{"formula": "Ir(cyclo[C(CH2)CHCHCHCH]) on the Ir(111) surface", "xc": "rev-vdW-DF2", "remark": "this method missed its lab check", "ΔEf (vs. Ir(s), CH4(g), H2(g)) [eV]": 5.86}
{"formula": "ring-C5 adsorbed on Rh(111)", "case": "ring-C5: a ring of bare carbon atoms", "xc": "r2SCAN+rVV10//rev-vdW-DF2", "remark": "the same calculation in rev-vdW-DF2 missed its lab check; the slab's lower magnetic state isn't used", "formation energy relative to CH4(g) and H2(g) [eV]": 10.87}
{"formula": "single N-for-O substitution in a low-density model of amorphous InGaZnO4 at 5.53 g/cm³", "case": "site mean, EF set to the CBM, μ values = ½E(N2) and ½E(O2)", "xc": "HSE", "remark": "a learned potential made the glass; not checked against measurements, and a related check on crystals missed; a single hole may be bound too weakly", "formation energy at charge 0 [eV]": 4.68}
{"formula": "CH3C(CH)OH/Ru(10-11) adsorption system", "xc": "RPBE//rev-vdW-DF2", "remark": "the same calculation in rev-vdW-DF2 missed its lab check", "ΔE_form with CH4, H2O and H2 gases as the energy reference [eV]": 3.37}
{"formula": "BH2 adsorbed on Mo(110) precovered with 2.9 (CH3)3CN per nm²", "case": "1.75 nm² cell", "xc": "RPBE//rev-vdW-DF2", "remark": "the same calculation in rev-vdW-DF2 missed its lab check on clean surfaces", "formation energy relative to BH3(g) and H2(g) [eV]": -1.73}
{"formula": "interstitial molecular N2 in amorphous indium gallium oxide (In:Ga = 1:1)", "case": "at a site beside a void where it rests at charge 0 as an N2 molecule, with N bonded to In at 2.44 Å, and N bonded to In at 2.47 Å, Fermi level at the conduction band minimum, against N2 gas", "xc": "HISS", "remark": "a learned potential made the glass; not checked against measurements; without dispersion; one site in one model; includes a lasting rearrangement of the glass", "formation energy at charge 0 [eV]": 2.28}
{"formula": "one F atom replacing one O atom in a-In2O3", "case": "O site whose first shell was In at 2.06, 2.13, 2.21 and 2.44 Å, electron chemical potential at the CBM, atomic chemical potentials set by ½F2 and ½O2", "xc": "DD-PBE0", "remark": "a learned potential made the glass; not checked against measurements; one site in one model; the ion has left its site, so it's more like an interstitial near a neutral vacancy; includes a lasting rearrangement of the glass", "formation energy at charge -1 [eV]": 1.16}